DFT (r2SCAN) run on Li3CuCl4 (space group No. 121) finished: isotropic shear modulus μ (Hill approximation) = 9.56 GPa, polycrystalline Young's modulus (Hill) = 26.00 GPa, elastic stiffness constant C11 = 37.84 GPa, elastic stiffness constant C12 = 27.36 GPa, elastic stiffness constant C13 = 27.47 GPa
DFT (PBEsol) run on Ba2CuPdGe6 (space group No. 38) finished: Debye temperature derived from elastic moduli = 297.8 K
DFT (PBEsol) run on Ir2CuZn (space group P4mm), +1.5% uniaxial strain along [100] finished: lowest zone-center optical phonon frequency (negative if imaginary) = 114.2 cm-1
DFT (r2SCAN) run on MnPt3O6 (space group Cmmm) (remark: not the ground state) finished: formation energy = -0.9 eV per atom